First-principles data

Within r2SCAN+rVV10, the reaction Si-CH3 + NH3 → Si-NH2 + CH4 of one molecule with one Si-CH3 bond in porous carbon-doped oxide (SiCOH) with a methyl-to-silicon ratio of 2:3 (Si27C18O45H54 supercell) (at one 1.84 Å bond picked for a low transition state, with the attacked Si bonded to 3 O and 1 C, and the leaving C to 3 H and 1 Si at angles of 109°, 112° and 112° to the bond, before the molecule comes) (remark: the glass is a bond-switching model) is found to have a Bader charge of the attacked Si of 3.15 e and a Bader charge of the leaving C of -0.77 e.